DFT results

Cd2HgSe2S [#156]; r²SCAN; shear modulus (Hill average) 15.13 GPa; Young's modulus (Hill average) 41.49 GPa; elastic constant C11 78.97 GPa; elastic constant C12 43.24 GPa; elastic constant C13 38.53 GPa; elastic constant C33 84.59 GPa
In2AlGa2As5 [#1]; vdW-DF; energy of mixing from In2Ga3As5 and In2Al3As5 in the C2 structure 1.975 meV/atom
LaB5C [#99]; LDA; density of states at the Fermi level 0.197 states/eV per atom
YCo2Au2As2 [#6]; GGA-PBEsol (remark: doubtful); largest spin moment on one atom 0.152 μB
aluminium antimonide(1 1 0) [#216], 4.4 Å thick film; rVV10; computed band gap 1.44 eV [experiment: bulk AlSb (zincblende, F-43m): band gap = 1.6 eV (0 K)]
Na4Cl3Br [Immm], neutral Cl vacancy (site 1 of 2), under -0.75% of biaxial strain in the (100) plane, 32-atom cell, from the pure elements; GGA-PBE; defect formation energy 4.41 eV
ZrN, (10-10) film, about 8 Å thick, with V for the outermost Zr; GGA-PBE; work function 3.42 eV
ordered In0.4Al0.6P(1 0 0) [#44], 4.0 Å thick film; GGA-PBEsol; mean distance to the nearest neighbour 2.339 Å; distance between the film's outermost nuclei 2.964 Å; shortest distance between two atoms 2.295 Å
BiSb5Se3Te6 [#1], Zn_Sb (site 5 of 5), 1-in-10 replacement; r2SCAN+rVV10; lattice constant a 4.200 Å; lattice constant b 11.06 Å; lattice constant c 11.19 Å; mean distance from the doped site to its 6 nearest neighbours 2.935 Å; change in volume per atom -1.672 %
ordered In0.5Ga0.5As [#156], neutral V_As (next to 4 In), pure-element reservoirs, 32-atom supercell; GGA-PBEsol (remark: doubtful: it includes the strain energy of another functional's geometry); defect formation energy 2.26 eV
ordered Mg0.5Zn0.5O [#156], N_O (site 2 of 6), 4.17% N doping; LAK; net spin moment of the cell 1 μB; largest spin moment on one atom 0.416 μB
Mg2PtSi, (10-10) film, about 7 Å thick, orientation given in the ordered crystal's axes, with indium in place of the outermost magnesium; GGA-PBEsol; density of states within about 0.2 eV of the Fermi level 0.433 states/eV per atom
Sc2InN3 [#139]; B3LYP; computed band gap 2.06 eV
chalcopyrite cadmium germanium diarsenide(1 1 0), 8.4 Å thick film; revTPSS; ionization potential 5.03 eV
monoclinic germanium monophosphide, sheet, 2-layer; LDA; hole mass (harmonic mean over directions) 0.849 m_e
cupric selenide [#129], sheet, 1-layer slab; GGA-PBE; work function 5.58 eV
TiWN2 [#8], neutral W_Ti (site 2 of 2), 24 atoms/cell; vdW-DF-C09; density of states within about 0.4 eV of the Fermi level 0.205 states/eV per atom
SnSiGeO6 [P1]; PBE+D3(BJ); computed band gap 2.89 eV
antifluorite dilithium selenide(1 1 0), 17.0 Å thick film; GGA-PBE; surface energy 0.43 J/m²
L12 Ni3Pd [Pm-3m]; GGA-PBE; lowest optical phonon at the zone centre (negative if imaginary) 159.0 cm⁻¹
ordered Cd0.4Zn0.6S(11-20) [#160], 3.9 Å thick film; PET-MAD-S 1.6+D3(BJ) (machine-learned potential); surface energy 0.50 J/m²
ThPt2Si2 [#129], neutral Si_i, pure-element reservoirs, 30-atom supercell; GGA-PBEsol; defect formation energy 3.39 eV
In2PAs [I-42d], (110) surface, 8.4 Å film; LDA; ionization potential 5.15 eV
gold, (111) film, approximately 12 Å thick; GGA-PBEsol (remark: doubtful); height between the outermost atoms 9.467 Å